Computed values

adsorbed hydrogen atom on an iridium (111) surface already bearing 3.1 acetylacetonate groups per square nanometer, 1.61 nm² cell, acac: acetylacetonate
functional: r2SCAN+rVV10//rev-vdW-DF2
remark: the same calculation in rev-vdW-DF2 missed its lab check on clean surfaces; the layer rearranges into a lower form than its reference; the search may have missed a lower arrangement of the layer
reaction energy of formation from gaseous H2: -0.45 eV